Computed values

rev-vdW-DF2 gives an adatom of Si on free-standing monolayer 1T-PtSe2 (remark: depends on the cell's size; the same atoms are lower as another defect; not checked against measurements) a binding energy of the free neutral atom to the sheet (positive if bound) of 3.50 eV.
rev-vdW-DF2 predicts that Ti/2H-WSe₂ (adatom on a free-standing monolayer, εxx = εyy = +4%) (remark: depends on the cell's size; the same atoms are lower as another defect; not checked against measurements) has a binding energy of the free neutral atom to the sheet (positive if bound) of 2.11 eV.
HSE06 predicts that an adsorbed In adatom on a free-standing pentagonal PdSe₂ sheet one layer thick (remark: not checked against measurements) has a binding energy of the free neutral atom to the sheet (positive if bound) of 1.52 eV.
rev-vdW-DF2 predicts that a single F atom adsorbed on the S side of free-standing 2H Janus WSSe monolayer (remark: not checked against measurements) has a binding energy of the free neutral atom to the sheet (positive if bound) of 1.74 eV.
r2SCAN+rVV10 predicts that Fe adsorbed on free-standing single-layer 2H-MoSe₂ (remark: not checked against measurements) has a binding energy of the free neutral atom to the sheet (positive if bound) of 1.68 eV.
HSE06 predicts that Pt interstitial within a freestanding 2H-MoTe₂ monolayer (remark: not checked against measurements) has a binding energy of the free neutral atom to the sheet (positive if bound) of 3.20 eV.
HSE06 gives chlorine ad-atom on a free-standing SnO sheet one layer thick (remark: not checked against measurements) a binding energy of the free neutral atom to the sheet (positive if bound) of 1.84 eV.
HSE06 predicts that In adatom on freestanding monolayer 1T-ZrS₂ (remark: depends on the cell's size; not checked against measurements) has a binding energy of the free neutral atom to the sheet (positive if bound) of 2.09 eV.